Crystal, Case, Functional, Result
gaseous PF5⁺, "doublet, in loosely held pieces, cation of: phosphorus pentafluoride", ωB97X-D3(BJ), shortest P-F distance 1.486 Å
gaseous PF4, -, PBE0-D3(BJ), shortest P-F distance (centre to ligand) 1.548 Å; longest P-F distance (centre to ligand) 1.603 Å; intrinsic atomic orbital charge on the central P 1.99 e; Bader charge on the central P 3.16 e